Simulation summary

bare Rh(111), surface Rh atom (bonded to 9 Rh, and to N of the adsorbate; 0.2 Å above the adsorbate-free surface's top heavy atom; one of 2 alike) beside intact adsorbed Sn(NMe2)4, coverage 1.01 per nm² by RPBE ΔSCF on r2SCAN+rVV10 geometries (remark: its lab check passed, but had no case like this; partly dissociated, with a bond stretched by over 18%; at best metastable, as a reacted form is lower) -> E_B(Rh 3d5/2) (E_F = 0, calibrated to one experimental line) 307.20 eV, Rh 3d5/2 core-level shift with respect to the substrate line -0.02 eV